Simulation summary

SnTiS4 (C2/m, monoclinic), two-dimensional crystal, 3-layer-thick film | r²SCAN+rVV10 | valence band maximum below the vacuum level: 6.67 eV
Zn4RbAs3 (P4/mmm, tetragonal), tellurium at the arsenic position (8-fold site), 1 in every 12 substituted | DFT-PBEsol (remark: doubtful) | substitutional energy: 0.45 eV
ordered AlSe0.5S0.5, cadmium at the aluminum position (next to 1 Al and 3 S) in a sheet, 4.17% Cd doping | RPBE | total magnetic moment per cell: 1 μ_B | maximum local spin moment: 0.087 μ_B
Al3GaPAs3(11-20) (R3m, rhombohedral), film thickness 6.0 Å | DFT-PBE | theoretical Eg: 0.38 eV